First-principles data

SiGeN₂O (Cc), +2% uniaxial strain along [100], other dimensions held by PBE (remark: doubtful) -> harmonic mean of the directional hole effective masses 3.485 m0
zircon (ZrSiO₄), +0.5% biaxial strain in the (100) plane by r²SCAN -> harmonic mean of the directional hole effective masses 2.331 m0, strain energy 0.778 meV per atom, avg. in-plane stress (+ = tension) 2.677 GPa